At the PBEsol on HSE06 geometries level, Sn on Hf's site next to Sr on Hf's site in monoclinic HfO2 [P21/c] (charge -1, spin 1/2, about C1 symmetry, nucleus: Hf with 7 O at 2.03 to 2.29 Å, 2.14 Å from the atom with the most spin) (remark: this charge is never the stable one; the isotropic part lacks core polarization) shows an isotropic ¹⁷⁷Hf hyperfine coupling a of -7.21 MHz and an axial ¹⁷⁷Hf hyperfine coupling b (A∥ = a + 2b) of 1.45 MHz.

According to HSE, Hf on Al's site next to a vacancy of N in wurtzite AlN [P63mc] (charge -1, spin 1/2, about C1 symmetry, nucleus: Hf with 4 N at 2.09 to 2.93 Å, part of the defect and with the most spin) (remark: hardly checked against measurements for such a metal; the orbital term is left out, and may be large; the isotropic part lacks core polarization) has an isotropic ¹⁷⁷Hf hyperfine coupling a of 43.8 MHz and an axial ¹⁷⁷Hf hyperfine coupling b (A∥ = a + 2b) of 28.6 MHz.

At the PBEsol on HSE06 geometries level, the N-Hf pair (N$_{O}$–Hf$_{Si}$) in α-quartz SiO$_2$ [#154] (charge +2, spin 1/2, about C1 symmetry, nucleus: Hf with 5 O at 1.87 to 2.47 Å and 1 N at 2.15 Å, part of the defect, 2.15 Å from the atom with the most spin) (remark: the isotropic part lacks core polarization) shows an isotropic ¹⁷⁷Hf hyperfine coupling a of -21.4 MHz and an axial ¹⁷⁷Hf hyperfine coupling b (A∥ = a + 2b) of 1.98 MHz.

At the r2SCAN on HSE06 geometries level, an Y-for-Hf substitution in zircon-type HfSiO$_4$ (charge 0, spin 1/2, about C1 symmetry, nucleus: Hf with 8 O at 2.04 to 2.29 Å, 2.11 Å from the atom with the most spin) (remark: the defect's images may have set the spin's place; the isotropic part lacks core polarization) shows an isotropic ¹⁷⁷Hf hyperfine coupling a of -15.7 MHz and an axial ¹⁷⁷Hf hyperfine coupling b (A∥ = a + 2b) of -0.59 MHz.

According to DD-PBE0 on HSE06 geometries, the Y-Al pair (Y$_{Zr}$–Al$_{Hf}$) in ordered Hf$_{0.5}$Zr$_{0.5}$O$_2$ [#7] (polar orthorhombic phase, Hf and Zr in alternate (001) planes, charge -1, spin 1/2, about C1 symmetry, nucleus: Hf with 7 O at 2.03 to 2.28 Å, 4.63 Å from the atom with the most spin) (remark: this charge is never the stable one; the isotropic part lacks core polarization) has an isotropic ¹⁷⁷Hf hyperfine coupling a of 3.34 MHz and an axial ¹⁷⁷Hf hyperfine coupling b (A∥ = a + 2b) of 0.75 MHz.